First-principles data

We ran transition-state theory on r2SCAN+rVV10 on the reaction Si-CH3 + HF → Si-F + CH4 of one molecule with one Si-CH3 bond in hydrogenated amorphous SiCN with 39 atomic percent hydrogen (simulated as Si36N22C28H54) (local environment of one bond selected as typical: 1.87 Å long, 1 H and 3 C on the attacked Si, 3 H and 1 Si on the outgoing C, whose other bonds lie at 105°, 113° and 114° to it) (remark: not checked against measurements; the glass is a bond-switching model; no tunnelling or back reaction) and found that its log10 of the pre-exponential factor in s⁻¹ at 900 °C, including the zero-point contribution is 13.0.
When the reaction Si-O + H2O → Si-OH + H-O of one molecule with one Si-O bond in organosilicate glass (SiCOH) in porous form (methyl:Si = 2:3, cell formula Si27C18O45H54) (attack at the Si of one SiO3C1 unit, 1.63 Å bond taken as typical, leaving O shared by 2 Si with a bridging angle of 134°) is calculated with transition-state theory on r2SCAN+rVV10 (remark: not checked against measurements; the glass is a bond-switching model; no tunnelling or back reaction), the log10 of the pre-exponential factor in s⁻¹ at 900 °C, including the zero-point contribution is 11.5.
We ran transition-state theory on r2SCAN+rVV10 on the reaction Si-Si + H2O → Si-OH + H-Si of one molecule with one Si-Si bond in a-SiC:H (42 at.% H, Si40C44H60) (single site chosen for a low-energy TS: bond length 2.4 Å, Si under attack bound to 3 C and 1 Si, departing Si bound to 3 C and 1 Si with angles of 96°, 101° and 118° to that bond) (remark: not checked against measurements; the glass is a bond-switching model; other bonds change too; no tunnelling or back reaction) and found that its log10 of the pre-exponential factor in s⁻¹ at 900 °C, including the zero-point contribution is 11.0.
We ran transition-state theory on r2SCAN+rVV10 on the reaction Si-O + HCl → Si-Cl + H-O of one molecule with one Si-O bond in organosilicate glass (SiCOH) with 25% of the bridging O atoms replaced by CH2 (Si32C16O48H32 supercell) (attack at the Si of one SiO3C1 unit, 1.63 Å bond taken as typical, leaving O shared by 2 Si with a bridging angle of 140°) (remark: not checked against measurements; the glass is a bond-switching model; the attacked bond doesn't fully break; no tunnelling or back reaction) and found that its log10 of the pre-exponential factor in s⁻¹ at 25 °C, including the zero-point contribution is 11.2, its decadic logarithm of the rate coefficient in s⁻¹ for a molecule in the site neighbouring the bond at 400 °C is -1.5, its log₁₀ k_eff (effective rate per bond in s⁻¹, equilibrium with 1 bar gas, 400 °C) is -6.0, its log10 of the pre-exponential factor in s⁻¹ at 400 °C, including the zero-point contribution is 11.8, its decadic logarithm of the rate coefficient in s⁻¹ for a molecule in the site neighbouring the bond at 900 °C is 4.4 and its log₁₀ k_eff (effective rate per bond in s⁻¹, equilibrium with 1 bar gas, 900 °C) is -1.0.
When the reaction Si-N + H2O → Si-OH + H-N of one molecule with one Si-N bond in a-SiBCN containing 8 at.% H (Si28B24N54C8H10 cell) (one typical site: 1.74 Å bond, attacked Si with 4 N neighbors, leaving N with 1 B and 2 Si neighbors, angles to the bond 116° and 121°) is calculated with transition-state theory on r2SCAN+rVV10 (remark: not checked against measurements; the glass is a bond-switching model; other bonds change too; the attacked bond doesn't fully break; no tunnelling or back reaction), the log10 of the pre-exponential factor in s⁻¹ at 25 °C, including the zero-point contribution is 14.8, the log10 of the pre-exponential factor in s⁻¹ at 400 °C, including the zero-point contribution is 13.8 and the log10 of the pre-exponential factor in s⁻¹ at 900 °C, including the zero-point contribution is 13.6.
When the reaction Si-O + H2 → Si-H + H-O of one molecule with one Si-O bond in PSG with a 1:8 P:Si atomic ratio (modeled as Si32P4O74) (one site chosen for a low-lying TS, d(Si–O) = 1.63 Å, ∠Si–O–Si = 127°, 4 O on the attacked Si, 2 Si on the leaving O) is calculated with transition-state theory on r2SCAN+rVV10 (remark: not checked against measurements; the glass is a bond-switching model; no tunnelling or back reaction), the log10 of the pre-exponential factor in s⁻¹ at 25 °C, including the zero-point contribution is 9.8, the decadic logarithm of the rate coefficient in s⁻¹ for a molecule in the site neighbouring the bond at 400 °C is -6.1, the log₁₀ k_eff (effective rate per bond in s⁻¹, equilibrium with 1 bar gas, 400 °C) is -8.8, the log10 of the pre-exponential factor in s⁻¹ at 400 °C, including the zero-point contribution is 9.8, the decadic logarithm of the rate coefficient in s⁻¹ for a molecule in the site neighbouring the bond at 900 °C is 0.5 and the log₁₀ k_eff (effective rate per bond in s⁻¹, equilibrium with 1 bar gas, 900 °C) is -2.2.
We ran transition-state theory on r2SCAN+rVV10 on the reaction Si-O + HCl → Si-Cl + H-O of one molecule with one Si-O bond in a-SiO2 (for one representative 1.61 Å Si–O bond, attacked Si coordinated by 4 O, leaving O by 2 Si, Si–O–Si angle 158°) (remark: not checked against measurements; a learned potential made the glass; rough, as the saddle's unstable mode wasn't resolved; no tunnelling or back reaction) and found that its log10 of the pre-exponential factor in s⁻¹ at 25 °C, including the zero-point contribution is 11.2, its decadic logarithm of the rate coefficient in s⁻¹ for a molecule in the site neighbouring the bond at 400 °C is 0.4, its log₁₀ k_eff (effective rate per bond in s⁻¹, equilibrium with 1 bar gas, 400 °C) is -7.2, its log10 of the pre-exponential factor in s⁻¹ at 400 °C, including the zero-point contribution is 11.6, its decadic logarithm of the rate coefficient in s⁻¹ for a molecule in the site neighbouring the bond at 900 °C is 5.3 and its log₁₀ k_eff (effective rate per bond in s⁻¹, equilibrium with 1 bar gas, 900 °C) is -2.0.